Simulation summary

DFT (r2SCAN) run on Zr2Ti3Sn4 [P21/c] finished: volume = 21 Å³ per atom